Formula, Symmetry, System, Theory, Surface energy σ [J/m^2]
β-brass (CuZn), Pm-3m, "(110) surface, 14.7 Å film", PET-OMAD-S (machine-learned potential), 1.34